| Compound | Case | Functional | Remark | Bader net atomic charge of the reacting W at the saddle point [e] | Bader net atomic charge of the reacting O at the saddle point [e] | Bader net atomic charge of the reacting Mo at the saddle point [e] | Bader net atomic charge of the reacting Cl at the saddle point [e] |
|---|---|---|---|---|---|---|---|
| bare W(110) | reaction [C2H3O2]* + MoO2Cl2 → Cl* + [C2H3O2]MoO2Cl* at a full inhibitor layer of acetic acid (bound by AcOH → C2H3O2* + ½ H2; 7.4 per nm²), 1.48 nm² cell | r2SCAN+rVV10 | an unconfirmed saddle | 0.39 | -1.20 | 2.48 | -0.65 |